First-principles data

Sn5STe4 (C2/m) / PET-MAD-S 1.6 (machine-learned potential) / bulk modulus: 40 GPa
Ti₃Ir₂NiGa₂Al (Amm2) / SevenNet-0 (machine-learned potential) / bulk modulus: 141 GPa
FeCoNi4 (C2/m) / MACE-MPA-0 (machine-learned potential) / bulk modulus: 198 GPa
ordered Mg₀.₅Zn₀.₅La₂Ag (R3̄m) / HSE06 / bulk modulus: 44 GPa
Sr₂BaAsPO₈ (R3m) / MACE-MPA-0 (machine-learned potential) / bulk modulus: 82 GPa
gallium hafnium zirconium nitride (GaHfZr₂N₄) (P2/m), using the ScHfZr₂N₄ cell parameters / PBEsol / bulk modulus: 218 GPa
CaCu₂Ga intermetallic (R3̄m) / PET-OMAD-S (machine-learned potential) / bulk modulus: 58 GPa
C₂H₇N₃S₂ (P1̄) / rVV10 / bulk modulus: 24 GPa